First-principles data

formula  space group  method  result
tetragonal GaMoO6Sn  P4_2nm, no. 102  r2SCAN+U  average QTAIM charge of Ga 2.05 e; average QTAIM charge of Sn 2.61 e; average QTAIM charge of Mo 2.72 e; average QTAIM charge of O -1.23 e
monoclinic CuTe4V2  Pm, no. 6  DFT (r2SCAN)  average QTAIM charge of Cu 0.20 e; average QTAIM charge of V 1.15 e; average QTAIM charge of Te -0.62 e
tetragonal Ba2Ge3SiZn4  P-4m2, no. 115  DFT (r2SCAN)  average QTAIM charge of Ba 1.23 e; average QTAIM charge of Zn 0.09 e; average QTAIM charge of Ge -0.76 e; average QTAIM charge of Si -0.53 e
RbAgTe  P63/mmc  r2SCAN+rVV10  average QTAIM charge of Rb 0.77 e; average QTAIM charge of Ag 0.00 e; average QTAIM charge of Te -0.78 e
monoclinic Ca2ClFO  C2/m, no. 12  DFT (r2SCAN)  average QTAIM charge of Ca 1.59 e; average QTAIM charge of O -1.47 e; average QTAIM charge of Cl -0.84 e; average QTAIM charge of F -0.86 e
trigonal NbO6SnTi  P-31c, no. 163  r2SCAN+U  average QTAIM charge of Ti 2.29 e; average QTAIM charge of Sn 2.43 e; average QTAIM charge of Nb 2.74 e; average QTAIM charge of O -1.24 e
monoclinic Au3Cl8K3  C2/c, no. 15  r2SCAN+rVV10  average QTAIM charge of K 0.88 e; average QTAIM charge of Au 0.51 e; average QTAIM charge of Cl -0.52 e
orthorhombic Ag5Br2S4V  Amm2, no. 38  DFT (r2SCAN)  average QTAIM charge of Ag 0.50 e; average QTAIM charge of V 1.61 e; average QTAIM charge of S -0.78 e; average QTAIM charge of Br -0.51 e
tetragonal Rh6VW  P4/mmm, no. 123  DFT (r2SCAN)  average QTAIM charge of V 1.29 e; average QTAIM charge of W 1.12 e; average QTAIM charge of Rh -0.40 e
monoclinic FO3TiY  C2/m, no. 12  DFT (r2SCAN)  average QTAIM charge of Y 2.31 e; average QTAIM charge of Ti 2.34 e; average QTAIM charge of O -1.27 e; average QTAIM charge of F -0.84 e
dolomite calcium magnesium carbonate  -  DFT (r2SCAN)  average QTAIM charge of Ca 1.67 e; average QTAIM charge of Mg 1.78 e; average QTAIM charge of C 2.38 e; average QTAIM charge of O -1.37 e
CsCoVF6  P-1  r2SCAN+U  average QTAIM charge of Cs 0.95 e; average QTAIM charge of Co 1.56 e; average QTAIM charge of V 2.13 e; average QTAIM charge of F -0.77 e
monoclinic Ag2P7  C2/m, no. 12  DFT (r2SCAN)  average QTAIM charge of Ag 0.23 e; average QTAIM charge of P -0.06 e
monoclinic Eu2O6SrU  P2_1/c, no. 14  DFT (r2SCAN)  average QTAIM charge of Sr 1.60 e; average QTAIM charge of Eu 1.83 e; average QTAIM charge of U 2.75 e; average QTAIM charge of O -1.34 e
trigonal AgAs2CaCu2  P-3m1, no. 164  DFT (r2SCAN)  average QTAIM charge of Ca 1.43 e; average QTAIM charge of Cu 0.11 e; average QTAIM charge of Ag 0.16 e; average QTAIM charge of As -0.91 e
Ti10FeSb5  I422  DFT (r2SCAN)  average QTAIM charge of Ti 0.97 e; average QTAIM charge of Fe -1.29 e; average QTAIM charge of Sb -1.69 e